DFT results

Task: estimate the HSE06 on r2SCAN geometries result for an In atom (neighbours O at 2.09, 2.15, 2.17, 2.19, 2.20 and 2.49 Å; nearest metal In at 3.25 Å; 2.77 Å from the defect) at interstitial H (charge +1; as a hydroxyl; nearest metals In at 2.6 Å, Zn at 2.7 Å, In at 2.8 Å, Ga at 3.0 Å and In at 3.1 Å) in amorphous InGaZnO4 of low density (5.53 g/cm³) (remark: such values missed their lab check, which had only other elements; a learned potential made the glass; the sign means little, as η is near 1).
Answer: ¹¹⁵In NQCC (C_Q) -210 MHz and asymmetry parameter η of the electric field gradient tensor 0.99

Q: What does HSE06-D3//r2SCAN+rVV10 give for F2 on an unsupported h-BN monolayer (coverage 0.74 per nm², reacted: split into F (on N) and F (on B), 1 F-F bond opened) (remark: not checked against measurements; other products may be lower)?
A: The reactive chemisorption energy, gas-phase reference (negative = exothermic) is -1.52 eV.

Q: What does rev-vdW-DF2 give for the reaction CH2C(CH)NCH* → CHC(CH)NCH* + H* on Si-terminated CoSi2(111) (remark: not checked against measurements)?
A: The energy change of the surface reaction, each species adsorbed on its own is 0.41 eV.

Task: estimate the r2SCAN+rVV10 result for HCl adsorbed on AlN(10-10), with one F on each top Al and one H on each top N (coverage 1.08 per nm², intact) (remark: not checked against measurements).
Answer: E_slab+ads − E_slab − E_ads,free -0.44 eV